Computed values

compound  symmetry  case  functional  remark  result
LaMnGe  P4/nmm  In substituting for Ge, 1 in 8  r²SCAN  -  near-Fermi-level density of states (DOS, window half-width ≈ 0.4 eV) 0.601 states/eV per atom; DOS spin polarization near E_F -35.15 %; net magnetic moment of the simulation cell (spin only) 30.82 μ_B; maximum local spin moment 4.059 μ_B
ordered NbMoS3.5Se0.5  Pm  Sb_S defect (site 2 of 7), substituted fraction x = 1/14  r2SCAN+D3(BJ)  -  near-Fermi-level density of states (DOS, window half-width ≈ 0.4 eV) 0.467 states/eV per atom
Ti4MoIr3  I4/mmm  neutral Ir vacancy (site 1 of 2), 32-atom cell  r²SCAN  -  near-Fermi-level density of states (DOS, window half-width ≈ 0.4 eV) 0.523 states/eV per atom
ordered SnS0.75Se0.5Te0.75  Cm  Sb_Sn defect (next to 3 S, 2 Se and 1 Te), substituted fraction x = 1/8  MS-PBEl  -  near-Fermi-level density of states (DOS, window half-width ≈ 0.4 eV) 0.268 states/eV per atom
MoPt2-type Pt2W  -  -  AM05  -  near-Fermi-level density of states (DOS, window half-width ≈ 0.4 eV) 0.522 states/eV per atom
CuInCrS4 (copper indium chromium sulfide)  Imma  Ag_Cu defect, substituted fraction x = 1/4  r²SCAN  -  near-Fermi-level density of states (DOS, window half-width ≈ 0.4 eV) 0.502 states/eV per atom; DOS spin polarization near E_F 47.92 %; net magnetic moment of the simulation cell (spin only) 8.212 μ_B; maximum local spin moment 2.818 μ_B
La5InTe4 (lanthanum indium telluride)  I4/m  Se_Te defect, substituted fraction x = 1/16  r²SCAN  -  near-Fermi-level density of states (DOS, window half-width ≈ 0.4 eV) 0.486 states/eV per atom
WTaS2Se2  P3m1  Se_W[0] defect, simulation box of 24 atoms  r2SCAN+D3(BJ)  -  near-Fermi-level density of states (DOS, window half-width ≈ 0.4 eV) 0.439 states/eV per atom
Sr2Rh4CuSb3  P-4m2  neutral H interstitial, 30-atom cell  r²SCAN  -  near-Fermi-level density of states (DOS, window half-width ≈ 0.4 eV) 0.602 states/eV per atom
Sc2NbB6 (scandium niobium boride)  P6/mmm  Nb_Sc[0] defect, simulation box of 27 atoms  MN15-L  -  near-Fermi-level density of states (DOS, window half-width ≈ 0.4 eV) 0.109 states/eV per atom
Zr3Sb4 (zirconium antimonide)  I4/mmm  -  GGA-PBEsol  -  near-Fermi-level density of states (DOS, window half-width ≈ 0.4 eV) 0.523 states/eV per atom; G_H 57.30 GPa; Hill-averaged Young's modulus 140.5 GPa; elastic tensor component C11 148.4 GPa; elastic tensor component C12 90.27 GPa; elastic tensor component C13 38.79 GPa
ZrPdIn2  P4/mmm  Ga substituting for In, 1 in 16  HSE  -  near-Fermi-level density of states (DOS, window half-width ≈ 0.4 eV) 0.351 states/eV per atom
Pd12In3Sb (palladium indium antimonide)  P4/mmm  H_i[0] defect, simulation box of 32 atoms  GGA-PBEsol  -  near-Fermi-level density of states (DOS, window half-width ≈ 0.4 eV) 0.575 states/eV per atom
Hf10Ga6C (hafnium gallium carbide)  P-31m  -  GGA-PBEsol  -  near-Fermi-level density of states (DOS, window half-width ≈ 0.4 eV) 0.680 states/eV per atom; G_H 76.89 GPa; Hill-averaged Young's modulus 193.6 GPa; elastic tensor component C11 257.6 GPa; elastic tensor component C12 100.7 GPa; elastic tensor component C13 74.94 GPa
A15 AuV3  -  As_V defect, substituted fraction x = 1/24  HSE  -  near-Fermi-level density of states (DOS, window half-width ≈ 0.4 eV) 0.767 states/eV per atom
Mo-Ru-Co compound MoRu5Co  P3m1  -  GGA-PBEsol  -  near-Fermi-level density of states (DOS, window half-width ≈ 0.4 eV) 0.970 states/eV per atom; DOS spin polarization near E_F -1.70 %; maximum local spin moment 1.202 μ_B
ordered Sb2AsTe1.5S0.5  Cm  -  LDA  -  near-Fermi-level density of states (DOS, window half-width ≈ 0.4 eV) 0.179 states/eV per atom
Co-Cu-Al compound Co2Cu5Al5  P3m1  Pt_Co defect (next to 6 Al and 6 Co), 25% Pt-doped  mBEEF  -  near-Fermi-level density of states (DOS, window half-width ≈ 0.4 eV) 0.371 states/eV per atom; DOS spin polarization near E_F -10.63 %; net magnetic moment of the simulation cell (spin only) 3.61 μ_B; maximum local spin moment 1.449 μ_B
Au-Ag compound Au3Ag  Cmmm  -  HSEsol  doubtful  near-Fermi-level density of states (DOS, window half-width ≈ 0.4 eV) 0.221 states/eV per atom
Pd-Cu compound Pd13Cu3  Amm2  Pt_Pd defect (site 3 of 7), substituted fraction x = 1/26  GGA-PBEsol  -  near-Fermi-level density of states (DOS, window half-width ≈ 0.4 eV) 1.415 states/eV per atom
Au-Al compound Au2Al  Fmmm  -  GAM  -  near-Fermi-level density of states (DOS, window half-width ≈ 0.4 eV) 0.242 states/eV per atom
Mn-Co-Ga compound Mn4Co5Ga  P4/mmm  Fe_Co defect (next to 6 Co and 8 Mn), substituted fraction x = 1/20  r²SCAN  doubtful  near-Fermi-level density of states (DOS, window half-width ≈ 0.4 eV) 0.727 states/eV per atom; DOS spin polarization near E_F 43.24 %; net magnetic moment of the simulation cell (spin only) 66.9 μ_B; maximum local spin moment 3.187 μ_B
LaSnSe (lanthanum tin selenide)  I4/mmm  Se_Sn[0] defect, simulation box of 30 atoms  MVS  -  near-Fermi-level density of states (DOS, window half-width ≈ 0.4 eV) 0.354 states/eV per atom
SnCd4SeTe4  Fmmm  -  BLYP  -  near-Fermi-level density of states (DOS, window half-width ≈ 0.4 eV) 0.297 states/eV per atom
Zr6IrBiSb  P-6  -  SCAN  -  near-Fermi-level density of states (DOS, window half-width ≈ 0.4 eV) 0.785 states/eV per atom
YPt2Ge (yttrium platinum germanide)  P63/mmc  -  HSE  -  near-Fermi-level density of states (DOS, window half-width ≈ 0.4 eV) 0.287 states/eV per atom
rock salt ZrC  -  -  LDA  -  near-Fermi-level density of states (DOS, window half-width ≈ 0.4 eV) 0.162 states/eV per atom
Co-Ni-Au-Ga compound CoNi2Au6Ga6  R3  -  BEEF-vdW  -  near-Fermi-level density of states (DOS, window half-width ≈ 0.4 eV) 0.487 states/eV per atom
RuRhPt6  P4/mmm  neutral Rh vacancy, 32-atom cell  GGA-PBEsol  -  near-Fermi-level density of states (DOS, window half-width ≈ 0.4 eV) 1.476 states/eV per atom
Ba-Zn compound Ba5Zn6  P-6m2  -  r2SCAN+D4  -  near-Fermi-level density of states (DOS, window half-width ≈ 0.4 eV) 0.809 states/eV per atom
Pt-In compound Pt3In2  P63/mmc  Tl_In defect (site 2 of 3), substituted fraction x = 1/16  SOGGA  doubtful  near-Fermi-level density of states (DOS, window half-width ≈ 0.4 eV) 0.227 states/eV per atom
Lu-Fe-Al compound LuFe4Al8  I4/mmm  Al_Fe[0] defect, simulation box of 26 atoms  HSEsol  -  near-Fermi-level density of states (DOS, window half-width ≈ 0.4 eV) 0.304 states/eV per atom; DOS spin polarization near E_F -27.02 %; net magnetic moment of the simulation cell (spin only) 14.49 μ_B; maximum local spin moment 2.595 μ_B